First-principles data

Pb3Nb2O8 [R-3m, rhombohedral], in the Ba3Nb2O8 lattice
functional: optB88-vdW
electron effective mass m*: 1.64 m_0